Simulation summary

When the homogeneous gas reaction in which MoO₂I₂ and Zn(C₂H₅)₂ swap ligands to yield MoO₂(C₂H₅)I and Zn(C₂H₅)I is calculated with ωB97X-D3(BJ), the Mo-C distance (new bond in the first product) is 2.09 Å, the Mo-C Mayer bond order (new bond in the first product) is 1.03, the Hirshfeld charge on the Mo in the first product is 0.81 e, the Zn-I distance (new bond in the second product) is 2.42 Å, the Zn-I Mayer bond order (new bond in the second product) is 1.10 and the Hirshfeld charge on the Zn in the second product is 0.45 e.
When gaseous MoMeCl3⁺ (doublet, cation of: trichloro(methyl)molybdenum) is calculated with ωB97X-D3(BJ), the Mo-C distance is 2.022 Å, the shortest Mo-Cl distance (center to ligand) is 2.152 Å, the longest Mo-Cl distance (center to ligand) is 2.163 Å, the smallest C-Mo-Cl angle is 103 degrees, the largest C-Mo-Cl angle is 106 degrees and the smallest Cl-Mo-Cl angle is 109 degrees.
When gaseous Mo(CNMe)⁺ (sextet, cation of: (methyl isocyanide)molybdenum) is calculated with ωB97X-D3(BJ), the Mo-C distance (center to ligand) is 2.160 Å.
We ran ωB97X-D3(BJ) on gaseous MoPhCl5 (name: pentachloro(phenyl)molybdenum) and found that its Mo-C distance (center to ligand) is 2.140 Å, its shortest Mo-Cl distance (center to ligand) is 2.259 Å, its longest Mo-Cl distance (center to ligand) is 2.318 Å, its smallest C-Mo-Cl angle is 77 degrees, its largest C-Mo-Cl angle is 149 degrees and its smallest Cl-Mo-Cl angle is 80 degrees.
We ran ωB97X-D3(BJ) on the product complex of the gas-phase protolysis Mo(CH2CHCH2)Cp(CO)2 + HI → Mo(CH2CHCH2)I(CO)2 + CpH (singlet) and found that its Mo-C distance (bond that the reaction breaks) is 2.25 Å, its Mo-C Mayer bond order (bond that the reaction breaks) is 2.46, its H-I distance (bond that the reaction breaks) is 2.69 Å, its H-I Mayer bond order (bond that the reaction breaks) is 0.00, its Mo-I distance (bond that the reaction forms) is 2.86 Å and its Mo-I Mayer bond order (bond that the reaction forms) is 0.86.
We ran ωB97X-D3(BJ) on gaseous Mo(CO)2 (name: dicarbonylmolybdenum) (remark: a ground state's spin is unsure) and found that its Mo-C distance (center to ligand) is 1.906 Å and its C-Mo-C angle is 76 degrees.
We ran ωB97X-D3(BJ) on gaseous Mo(CO)2(PMe3) (name: dicarbonyl(trimethylphosphine)molybdenum) and found that its Mo-C distance (center to ligand) is 1.882 Å, its Mo-P distance is 2.306 Å, its C-Mo-C angle is 87 degrees and its C-Mo-P angle is 86 degrees.
When an intermediate of the gas-phase protolysis Mo(CH2CHCH2)Cp(CO)2 + HCl → MoCpCl(CO)2 + CH3CHCH2 (singlet, whose only reacting bonds are the old Mo-C and the new H-C) is calculated with ωB97X-D3(BJ), the Mo-C distance (bond that the reaction breaks) is 2.16 Å, the Mo-C Mayer bond order (bond that the reaction breaks) is 1.64, the H-Cl distance (bond that the reaction breaks) is 2.13 Å, the H-Cl Mayer bond order (bond that the reaction breaks) is 0.23, the Mo-Cl distance (bond that the reaction forms) is 3.57 Å and the Mo-Cl Mayer bond order (bond that the reaction forms) is 0.15.
We ran ωB97X-D3(BJ) on gaseous Mo(CO)(PH3) (name: carbonyl(phosphine)molybdenum) (remark: a ground state's spin is unsure; the neutral has a lower form) and found that its Mo-C distance is 1.863 Å, its Mo-P distance is 2.316 Å and its C-Mo-P angle is 78 degrees.
We ran ωB97X-D3(BJ) on the transition state of the gas-phase protolysis MoH2Cp2 + HI → MoH2CpI + CpH (singlet path) and found that its Mo-C distance (breaking bond) is 2.19 Å, its Mo-C Mayer bond order (breaking bond) is 2.51, its H-I distance (breaking bond) is 2.54 Å, its H-I Mayer bond order (breaking bond) is 0.14, its Mo-I distance (forming bond) is 3.75 Å and its Mo-I Mayer bond order (forming bond) is 0.24.
When gaseous Mo(CO)2(CNMe)⁻ (doublet, anion of: dicarbonyl(methyl isocyanide)molybdenum) is calculated with ωB97X-D3(BJ), the Mo-C distance (center to ligand) is 1.898 Å, the smallest C-Mo-C angle is 81 degrees and the largest C-Mo-C angle is 85 degrees.